Computed values

| formula | symmetry | theory | result |
|---|---|---|---|
| MoNa₄Se₅ | I4, No. 79 | r²SCAN | volume 24.6 Å³/atom |
| VSbO₄Se | P2₁, No. 4 | r2SCAN+U+rVV10 | formation energy -1.73 eV/atom |
| Zr₂Fe₃NaO₉ | P3̄c1, No. 165 | r²SCAN | bulk modulus 169 GPa |
| ZnCu₂O₂ | P4₁2₁2, No. 92 | r²SCAN | volume 12.0 Å³/atom |
| SnCoSi₂ | P3̄, No. 147 | r²SCAN | density 5.58 g/cm³; energy above competing phases 83 meV/atom; cohesive energy 4.55 eV/atom; states at Fermi level 0.26 per eV per atom |
| YMo2Mn | P-1 | r²SCAN | volume 19.4 Å³/atom |
| ZnHgS₂ | I4̄2d, No. 122 | r2SCAN+rVV10 | shear modulus 23 GPa; Young's modulus 62 GPa |
| RbOsB₂O₆ | R3̄, No. 148 | HSE | calculated band gap 2.48 eV |